compound; functional; Si 2p XPS shift of the right-hand atom [eV]
NH-bridged silicon dimer terminated by NC (left) and H (right); r²SCAN ΔSCF with a full core hole; 0.64
surface of NC–Si–Si(NH)–CH3 dimers at a strain of −0.8%; r²SCAN ΔSCF with a full core hole; 0.52
Si–CH2–Si dimer terminated by H (left) and Cl (right); Quantum ESPRESSO (PBE, equivalent core); 1.11
Cl–Si–Si–Br surface dimer; Quantum ESPRESSO (PBE, equivalent core); 0.58